- titanium hafnium niobium carbide TiHf₂NbC₄ in Pmm2, no. 25: HISS theoretical energy band gap 0.00 eV
- Ca2ZrFeO6 in Fm-3m, on the lattice of Ba2ZrFeO6: r2SCAN+rVV10 density of states N(E) averaged over approximately EF ± 0.2 eV 0.155 states/eV per atom, spin polarisation of the electronic states near the Fermi level 100 %, maximum atom-resolved spin moment 3.570 Bohr magnetons
- indium aluminum sulfide InAl₂S₃ in C2/m, no. 12: HSE06+D3(BJ) volume per atom 22.5 Å3/atom
- Ti₄Zn intermetallic in I4/mmm, no. 139, +2.4% biaxial strain in the (100) plane, other dimensions held: HSE06 hybrid DFT theoretical energy band gap 0.00 eV
- cadmium scandium indium oxide Cd₂ScIn₃O₈ in R3̄m, no. 166: MACE-MPA-0+D3(BJ) (machine-learned potential) VRH shear modulus G 44.50 GPa, Young's modulus (Voigt–Reuss–Hill average) 120.3 GPa, frequency of the highest optical mode at Γ in the computed cell 589.9 cm-1, mixing enthalpy with respect to Fd3̄m CdIn₂O₄ and Fd3̄m CdSc₂O₄ 16.72 meV per atom, VRH Poisson's ratio 0.351, longitudinal sound velocity vl (polycrystalline) 5.546 km/s
- lithium mercury bromide LiHgBr₃ in C2/m, no. 12: HSE06+D3(BJ) volume per atom 27.8 Å3/atom
- GePb₂Si₂C₄Sn in P1, no. 1, +0.5% uniaxial strain along [001]: HSE06 hybrid DFT theoretical energy band gap 1.14 eV
- Sn₄PbS₂Se₃ in Imm2, no. 44: DFT-LDA (remark: doubtful: it includes the strain energy of another functional's geometry) formation energy per atom -0.48 eV/atom